Calculated properties

Formula; Theory; Ideal work of separation (W_sep) [J/m2]; Shortest interatomic distance across the interface [angstrom]; Interfacial dipole shift [eV]
film of Sm2O2S(0001) on RbLaO2(0001), lattice match 3; r2SCAN+rVV10; 0.200; 3.29; 0.503